Computed values

With LDA, we obtain for the AlGaGe(110) surface (F-43m) (8.8 Å film) a work function of 4.56 eV.